compound  space group  theory  magnetization M [μ_B/atom]
V₂CrC₃  P6₃/mmc, #194  PBE  0.00
MnIBr  Pmn2₁, #31  r²SCAN  0.00
GdMg3  Fm-3m  PBE  0.00
Tl2Ba2CaNi2O8  I4/mmm  r²SCAN  0.09
MgNi₂WN₄  I4/mmm, #139  r²SCAN  0.00
mercury(II) fluoride (HgF₂)  Fm3̄m, #225  PBE  0.00
SrBe(OH)4  Cc  r2SCAN+rVV10  0.00
Ba2EuMg3Ag3  Amm2  PBE  0.00
B2 table salt  -  PBE  0.00
LaSe2  P21/c  HSE06+D3  0.00
cadmium(II) sulfide (CdS)  Pm3̄n, #223  PBE  0.00
MgSn2  Immm  PBE  0.00
Li2ScPd2As2  R-3m  r²SCAN  0.00
AcZn₂GeSi  I4mm, #107  r2SCAN+rVV10  0.00
Ti₆CdPb  Amm2, #38  r²SCAN  0.00
LuNi₄BeSb  F4̄3m, #216  r²SCAN  0.11